Simulation summary

| compound | space group | method | result |
|---|---|---|---|
| PbFCl-type strontium fluoroiodide | - | HSE06 | theoretical direct band gap 5.53 eV; theoretical band gap in the presence of spin-orbit coupling 5.17 eV; theoretical smallest same-k valence-to-conduction gap with SOC 5.17 eV |
| Rb₂S₂O₃·H₂O | C2/m | HSE06 | theoretical direct band gap 4.91 eV; theoretical band gap in the presence of spin-orbit coupling 4.81 eV |